GGA-PBE gives PtPd3Si4 (Pm) a mean distance from the Pd site to its 10 nearest neighbours of 2.685 Å.
GGA-PBEsol gives PdNiGeSi (P21/m) a mean distance from the Pd site to its 10 nearest neighbours of 2.633 Å.